Computed values

- monoclinic BiK<sub>4</sub>S<sub>4</sub>Sb<sub>3</sub>Se<sub>4</sub> (Cm, no. 8): HSE (remark: doubtful: it includes the strain energy of another functional's geometry) mixing enthalpy with respect to Cm KBiSSe and Cm KSbSSe 5.964 meV per atom